TaVSi₃C₅ (Cm) was studied in r2SCAN, where its DOS within ~0.2 eV of EF equals 0.272 states/eV per atom, its spin polarisation of the electronic states near the Fermi level equals 54.58 % and its maximum site-projected spin moment equals 0.600 Bohr magnetons.